stranskiite (CuZn2(AsO4)2); DFT-r2SCAN; C24: 4.0 GPa; C25: 12.9 GPa; C26: -13.7 GPa; C34: 7.2 GPa; C35: 15.7 GPa; C36: -10.9 GPa
LiTl2MnCl5 [Cmc21]; r²SCAN+U+rVV10; mh* along c: 1.1 m0; a-axis hole effective mass: 1.1 m0; effective mass of holes in the b direction: 8.4 m0
C7H4AgNO5 [P21/c]; r²SCAN+rVV10; ⟨V_Bader⟩(Ag): 18.3 Å3; ⟨V_Bader⟩(C): 8.7 Å3; ⟨V_Bader⟩(O): 15.2 Å3; ⟨V_Bader⟩(N): 7.0 Å3; ⟨V_Bader⟩(H): 4.6 Å3
double perovskite NaLa2IrO6; DFT-r2SCAN; per-atom electron population of the occupied O(2p) states: 4.8; mean energy of the filled oxygen 2p states measured from the valence band edge: -3.32 eV
face-centered cubic cobalt; DFT-r2SCAN; CIELAB lightness: 84; a* coordinate in CIELAB color space: -5; CIELAB b* (+ yellow, − blue): 10; chroma C*: 11
TmAgPb [P-62m]; DFT-r2SCAN; shortest Ag–Pb distance: 2.85 Å; shortest Tm–Pb distance: 3.15 Å
La3Ag4Ga2 [C2/m]; DFT-r2SCAN; per-atom electron population of the occupied Ga(4s) states: 1.3; occupied Ga 4s band center relative to the Fermi level: -6.21 eV; per-atom electron population of the occupied Ga(4p) states: 2.4; occupied Ga 4p band center relative to the Fermi level: -1.69 eV
SmVO4 (samarium vanadate) [I41/a]; DFT-r2SCAN; shortest V–O distance: 1.72 Å; shortest Sm–O distance: 2.42 Å
Rb2Hg3Cl8 [C2/m]; r²SCAN+rVV10; effective mass of holes in the b direction: 1.7 m0; mh* along c: 4.3 m0; hole effective mass perpendicular to the bc plane: 47 m0
Lu2ZnS4 [Pnma]; r²SCAN shifted to the HSE06 gap; long-wavelength refractive index: 2.35; high-frequency relative permittivity: 5.51; real refractive index (589 nm): 2.45; double refraction at long wavelengths: 0.011; optical anisotropy Δn (589 nm): 0.015; Abbe's number: 17
KBiGeS3 [P21/m]; r²SCAN+rVV10; average electron effective mass: 0.43 m0
Ba3PbO4 [C2/m]; DFT-r2SCAN; effective mass of holes in the b direction: 0.61 m0; hole effective mass at 6 degrees from the crystallographic a direction: 0.62 m0; effective mass of holes at 6° to the ab-plane normal: 0.84 m0
BaGa4Te7 [Pmn21]; r²SCAN+rVV10 shifted to the HSE06 gap; calculated offset of the absorption onset above the band gap: 0.29 eV; energy at which direct absorption first reaches 10 per micrometre: 2.45 eV; direct-transition absorption coefficient α(589 nm): 2.1 per μm; theoretical maximum power conversion efficiency of a 0.5 μm thick solar cell from direct absorption: 21.9 %
Ti6MnCo5 [Immm]; DFT-r2SCAN; E_f: -0.37 eV atom⁻¹
AgTeSe2 [I4mm]; DFT-r2SCAN; cell volume per atom: 24.3 Å³/atom
La5Ni2Te [I4/mcm]; DFT-r2SCAN; DOS at the Fermi level (SOC included): 0.90 per eV per atom
Cs2KAg3As2 [R-3m]; DFT-HSE06; calculated energy gap: 1.94 eV
C14H10BrNO2 [Cc]; r²SCAN+rVV10; average electron effective mass: 15.00 m0
ZnNi2O3(O2) [C2/m]; r²SCAN+U; C46: -12.0 GPa
MnBr2·4H2O [P21/c]; DFT-HSE06; largest magnitude of the magnetisation integrated over one Mn-centred atomic sphere: 4.27 μ_B
TiTaCAs [P-6m2]; DFT-r2SCAN; ρλ product along the least favorable axis: 44.8 ×10⁻¹⁶ Ω m²
La6CrO12 [R-3]; DFT-r2SCAN; slope of Eg versus pressure: -3.1 meV/GPa; calculated volume deformation potential of the band gap aV: 0.40 eV; calculated slope of the minimum direct gap vs. ln(V/V0): 0.40 eV; bulk modulus under hydrostatic loading: 128 GPa
C5H10N3O4P [P-1]; r²SCAN+rVV10; average electron effective mass: 5.20 m0
Ca2Pd4GeAs3 [P-4m2]; DFT-r2SCAN; Ca-3d N(EF) per eV per Ca atom: 0.29; Pd-4d N(EF) per eV per Pd atom: 0.40; Ge-4s N(EF) per eV per Ge atom: 0.12; Ge-4p N(EF) per eV per Ge atom: 0.39; As-4s N(EF) per eV per As atom: 0.054; As-4p N(EF) per eV per As atom: 0.58